Q: What does r²SCAN give for Sr4AlGa3Si4H4 (P3m1) (remark: doubtful: it includes the strain energy of another functional's geometry)?
A: The heat of formation is -0.5 eV atom⁻¹.

Q: What does RPBE give for tetragonal hafnium germanate (HfGeO4) (P-4m2) (remark: doubtful: it includes the strain energy of another functional's geometry)?
A: The heat of formation is -2.1 eV atom⁻¹.

Q: What does LDA give for trigonal Al7Ge2Si7 (P3m1) (remark: doubtful: it includes the strain energy of another functional's geometry)?
A: The heat of formation is 0.3 eV atom⁻¹.

Task: estimate the MACE-MPA-0 (machine-learned potential) result for orthorhombic Ta2NbSi6 (C222).
Answer: heat of formation -0.5 eV atom⁻¹

Q: What does LDA give for HfZr4S5Se5 (P3m1) (remark: doubtful: it includes the strain energy of another functional's geometry)?
A: The heat of formation is -1.5 eV atom⁻¹.

Q: What does GGA-PBEsol give for Ge3Sn (Fm-3m)?
A: The heat of formation is 0.2 eV atom⁻¹.

Task: estimate the rev-vdW-DF2 result for rhombohedral Ga3Al2N3P2 (R3m).
Answer: heat of formation -0.4 eV atom⁻¹

Q: What does GGA-PBE give for orthorhombic PbNi2As (Pnma)?
A: The heat of formation is -0.1 eV atom⁻¹.